* β-Si3N4 (0001) facet functionalized with NH2 at 6.0/nm² and NH at 6.0/nm², C atom (in a molecule with no bond to the surface; bonded to 2 H and 2 C) of intact adsorbed EtCOOH, adsorption density 0.67 nm⁻²: r²SCAN on r²SCAN+rVV10 geometries Bader charge of C (ground state) 0.00 e, Bader charge of C (with the core hole, counting its charge) -1.07 e, adsorbate's gain of Bader electrons with the core hole (which overstates the charge transfer) 0.07
* GaN(0001) with 3 F per 4 outermost Ga atoms, ligand transfer F* + AlCl(CH3)2 → CH3* + AlFCl(CH3), which hands CH3 to a top Ga atom (originally bonded to 3 N and 3 F), 1.40 nm² surface cell: rev-vdW-DF2//r²SCAN+rVV10 (remark: not checked against measurements; other bonds change too; the polar slab has an unscreened field) adsorption energy before reaction (negative if bound) -2.66 eV, reaction energy (from the separated reactants to the separated products) -0.85 eV, desorption energy of the gaseous product 3.08 eV
* hydroxylated m-HfO2(-111) with terminal and bridging OH coverages of 2.3 and 2.3 nm⁻², surface O atom (bonded to 3 Hf, and to Si of the adsorbate; 1.0 Å below the adsorbate-free surface's top heavy atom) beside intact adsorbed SiH3Cl, adsorption density 0.76 nm⁻²: r²SCAN ΔSCF on r²SCAN+rVV10 geometries (remark: its lab check passed, but had no case like this; partly dissociated, with a bond stretched by over 18%; at best metastable, as a reacted form is lower) core-level O 1s binding energy (from the vacuum level of the adsorbate-free surface, calibrated to one measured line) 536.28 eV, core-level O 1s binding-energy shift (relative to the substrate's own line) 1.07 eV, initial-state part of the O 1s shift (relative to the substrate's own line) 0.64 eV, final-state (screening) part of the O 1s shift (relative to the substrate's own line) 0.43 eV
* Si2H6* → SiH3SiH2* + H* step on Ni/Si-terminated NiSi(111) carrying 0.6 preadsorbed 1,4-diisopropyl-1,4-diazabutadiene (iPr-dad) ligands per nm², 1.54 nm² cell, iPr-dad: 1,4-diisopropyl-1,4-diazabutadiene: harmonic transition-state theory on rev-vdW-DF2 (remark: this method missed its lab check on clean surfaces' barriers; an adsorbed state may be short-lived) log10 of the forward rate constant in s⁻¹ (200 °C) 12.9, log10 of the forward rate constant in s⁻¹ (300 °C) 12.9, log10 of the forward rate constant in s⁻¹ (400 °C) 13.0
* NiAl (space group Pm-3m), Ir at the Ni position, chemical potentials bounded by the elemental phases or spontaneous vacancy formation, competing compounds not considered: r²SCAN (remark: not checked against measurements) solution energy (Ni-rich, Ir from bulk Ir) -0.52 eV, solution energy (Al-rich, Ir from bulk Ir) -1.58 eV
* the reaction SiH2SiH2* → 2 SiH2* on Si-terminated Mo3Si(110) precovered with 5.9 O per nm², 1.35 nm² cell: r²SCAN+rVV10//rev-vdW-DF2 (remark: the same calculation in rev-vdW-DF2 missed its lab check on clean surfaces' barriers; the saddle has no imaginary mode on a rigid slab; the layer rearranges into a higher form than its reference, and a lower one may exist) energy of the transition state less that on the clean surface, both relative to the gas -0.15 eV
* BeO (space group P6_3mc), hexagonal wurtzite, tensile loading parallel to [2-1-10], cell otherwise free to deform: r²SCAN strain energy (at 15% tensile strain) 141.1 meV/atom, strain energy (at 17.5% tensile strain) 181.4 meV/atom, strain energy (at 20% tensile strain) 223.6 meV/atom
* HfF4(-111), reaction Hf* + 4 F* + 3 SiCl4(g) → Hf vacancy + HfFCl3(g) + 3 SiFCl3(g) at a top Hf atom (originally bonded to 6 F), 1.78 nm² surface cell: rev-vdW-DF2//r²SCAN+rVV10 (remark: r2SCAN+rVV10 missed its lab check on which materials etch) overall reaction energy per atom removed 1.54 eV
* AlN (space group P6_3mc), Al-site Cr at a c-type TSD, [0001] Burgers vector, [0001] line, energetically preferred core among those found, defect–defect distance along the line 10.0 Å: r²SCAN distance from Cr to its nearest atom (at the core, charge -1) 2.08 Å, Löwdin charge of Cr (at the core, charge -1) 1.21 e, Hirshfeld moment of Cr (at the core, charge -1) 3.48 μB, distance of its best site from the core's centre (charge -1) 1.7 Å, excess Voronoi volume of its best site in the clean core (charge -1) 18.8 %
* a-InGaZnO (In:Ga:Zn = 3:2:1), In atom (bonded to 7 O; to 6 O without the defect; 2.58 Å from the defect) at interstitial H (charge +1; as a hydroxyl; nearest metals Zn at 2.3 Å, Ga at 2.4 Å, In at 2.6 Å, Ga at 3.0 Å and In at 3.0 Å): r²SCAN (remark: such values missed their lab check, which had only other elements; a learned potential made the glass; the sign means little, as η is near 1) quadrupole coupling C_Q of ¹¹⁵In -69 MHz, field-gradient asymmetry η 0.91
* beta-Ga2O3 (space group C2/m), complex of C at the O position and an O monovacancy, first O site 4-coordinate by Ga, mean 2.01 Å, second O site 3-coordinate by Ga, mean 1.87 Å, spin-only moments 1 μB (charge +3) and 0 μB (charge +2): HISS + one-dimensional multiphonon theory with HSE06 coupling (remark: one charge is never the lowest (negative U); the pair isn't bound at some charges; the host also self-traps holes; from an extrapolated curve; the repulsion is overstated; such values missed their lab check badly, and real capture can be far faster) direct multiphonon capture cross-section at 300 K (hole capture at charge +2) 1.2e-23 cm²
* rutile TiO2 (space group P4_2/mnm), Sc at the Ti position, chemical potentials referenced to the elemental phases: HSE06 (remark: a hybrid suits this metal reservoir poorly; not checked against measurements) formation energy with Fermi level at valence band top (charge +1) 0.91 eV